Calculated properties

1. InGaZnO4 (amorphous, quench rate = 3 K/ps), O atom (bonded to 2 In and 2 Zn; 2.17 Å from the defect) at interstitial H (charge -1; as H on metal; nearest metals In at 1.8 Å, Zn at 1.9 Å, Zn at 2.1 Å, Zn at 2.3 Å and In at 3.2 Å): r²SCAN (remark: such values missed their lab check; a learned potential made the glass; usually not the lowest form at this charge; includes a lasting rearrangement of the glass) ¹⁷O QCC (C_Q) 3.17 MHz, η_Q 0.22